Computed values

| compound | symmetry | functional | MCA constant [MJ/m³] | E_MAE [meV per magnetic atom] |
|---|---|---|---|---|
| tetragonal Co5 Y1 Zr4 | No. 123 | r2SCAN with spin–orbit coupling | -0.064 | -0.014 |